DFT results

Q: What does r²SCAN give for the cesium rubidium strontium hydride CsRbSrH$_{4}$ in Cmcm?
A: The heat of formation is -0.4 eV/atom.